Computed values

compound & theory & remark & result \\
\hline
RbHoS$_{2}$(0001)/Pd$_{3}$P$_{2}$S$_{8}$(0001) interface & r2SCAN+rVV10 & - & work of separation 0.385 J/m²; shortest distance across 3.33 Å; interface dipole -3.38 eV \\
Cu(100)/KF(100) interface & r2SCAN+rVV10 & this method failed a lab check: work of separation & work of separation 0.326 J/m² \\
ErSb(100)/V$_{2}$AlC(10-10) interface & r2SCAN+rVV10 & - & work of separation 1.29 J/m²; shortest distance across 2.51 Å; contact potential -0.235 eV \\
P63/mmc BN(0001) on R3m InGaZnO4(11-20) & r2SCAN+rVV10 & - & work of separation 0.403 J/m²; shortest distance across 2.81 Å; interface dipole -0.515 eV \\
NaCl(100)/MgS(100) interface & r2SCAN+rVV10 & - & work of separation 0.228 J/m²; shortest distance across 2.75 Å; interface dipole -0.129 eV \\
Fm-3m Na2Se(110) on Pm-3m Ca3SnO(110), fit 2 & r2SCAN+rVV10 & - & work of separation 0.755 J/m²; shortest distance across 2.40 Å; interface dipole 0.314 eV \\
AlP(110)/BP(110) interface & r2SCAN+rVV10 & - & work of separation 1.83 J/m²; shortest distance across 1.96 Å; interface dipole -0.872 eV \\
SnS$_{2}$(0001)/rhombohedral Al$_{2}$O$_{3}$(0001) interface & r2SCAN+rVV10 & - & work of separation 0.401 J/m²; shortest distance across 2.71 Å; interface dipole -0.729 eV \\
TaNi$_{3}$(001)/Ni$_{3}$Ge(111) interface & r2SCAN+rVV10 & - & work of separation 4.50 J/m²; shortest distance across 2.35 Å; contact potential -0.0896 eV \\
ZrRh$_{3}$(111)/AlN(11-20) interface & r2SCAN+rVV10 & this method failed a lab check: work of separation & work of separation 2.72 J/m² \\
Zr$_{3}$Te(110)/Rb$_{2}$Se(110) interface & r2SCAN+rVV10 & this method failed a lab check: work of separation & work of separation 1.07 J/m² \\
In(001)/LaOBr(001) interface & r2SCAN+rVV10 & this method failed a lab check: work of separation & work of separation 0.238 J/m² \\
R-3m PtTe(0001) on R-3m NaTmS2(0001) & r2SCAN+rVV10 & this method failed a lab check: work of separation & work of separation 0.400 J/m² \\
monoclinic Ga$_{2}$O$_{3}$(100)/AgAlTe$_{2}$(103) interface & r2SCAN+rVV10 & - & work of separation 0.607 J/m²; shortest distance across 1.78 Å; interface dipole -0.862 eV \\
Au(100)/tetragonal BaTiO$_{3}$(100) interface & r2SCAN+rVV10 & this method failed a lab check: work of separation & work of separation 0.990 J/m² \\
Ti$_{3}$Al(20-21)/cubic CuI(110) interface & r2SCAN+rVV10 & this method failed a lab check: work of separation & work of separation 1.68 J/m² \\
V$_{2}$MoO$_{8}$(010)/Ta$_{3}$N$_{5}$(001) interface & r2SCAN+rVV10 & - & work of separation 1.41 J/m²; shortest distance across 1.98 Å; interface dipole 1.96 eV \\
rhombohedral MoS$_{2}$(0001)/CaP(10-10) interface & r2SCAN+rVV10 & - & work of separation 0.679 J/m²; shortest distance across 2.86 Å; interface dipole 1.64 eV \\
Sb$_{2}$Se$_{3}$(100)/cubic CdS(110) interface & r2SCAN+rVV10 & - & work of separation 0.357 J/m²; shortest distance across 3.01 Å; interface dipole -0.562 eV \\
KMgF$_{3}$(100)/AlInP$_{2}$(100) [zincblende (110)] interface, coincidence cell 4 & r2SCAN+rVV10 & - & work of separation 0.517 J/m²; shortest distance across 1.87 Å; interface dipole -0.832 eV \\
Pnma CaTiO3(001) on Pnma GdAlO3(001), fit 3 & r2SCAN+rVV10 & - & work of separation 3.44 J/m²; shortest distance across 1.89 Å; interface dipole -0.206 eV \\
Tl(10-10)/CdCl$_{2}$(0001) interface, coincidence cell 2 & r2SCAN+rVV10 & this method failed a lab check: work of separation & work of separation 0.249 J/m² \\
Pnma Sr3SiO(010) on Pnna GeAsSe(001) & r2SCAN+rVV10 & - & work of separation 0.718 J/m²; shortest distance across 3.06 Å; interface dipole -2.14 eV \\
TbMg(110)/ZrN(100) interface & r2SCAN+rVV10 & - & work of separation 2.28 J/m²; shortest distance across 2.26 Å; contact potential 1.47 eV \\
CaF$_{2}$(110)/Ca$_{3}$AsN(100) interface & r2SCAN+rVV10 & - & work of separation 1.35 J/m²; shortest distance across 2.20 Å; interface dipole 0.114 eV \\
FePt(001)/MgAl$_{2}$O$_{4}$(110) interface & r2SCAN+rVV10 & this method failed a lab check: work of separation & work of separation 1.61 J/m² \\
MgI$_{2}$(0001)/RbBr(100) interface & r2SCAN+rVV10 & - & work of separation 0.181 J/m²; shortest distance across 3.92 Å; interface dipole 0.165 eV \\
cubic HfO$_{2}$(111)/CaSc$_{2}$O$_{4}$(100) interface & r2SCAN+rVV10 & - & work of separation 1.26 J/m²; shortest distance across 2.09 Å; interface dipole 1.49 eV \\
TiO$_{2}$(112) (I4$_{1}$/amd)/Sr$_{3}$Ti$_{2}$O$_{7}$(001) interface & r2SCAN+rVV10 & - & work of separation 0.854 J/m²; shortest distance across 2.42 Å; interface dipole 1.83 eV \\
P63/mmc Hf(0001) on P63mc GaN(11-20), fit 4 & r2SCAN+rVV10 & this method failed a lab check: work of separation & work of separation 3.25 J/m² \\
hexagonal Co(0001)/hexagonal GaN(0001)B interface, coincidence cell 2 & r2SCAN+rVV10 & this method failed a lab check: work of separation & work of separation 2.78 J/m² \\
Fm-3m Au(100) on Pm-3n V3Ge(100) & r2SCAN+rVV10 & - & work of separation 3.43 J/m²; shortest distance across 2.59 Å; contact potential 1.40 eV \\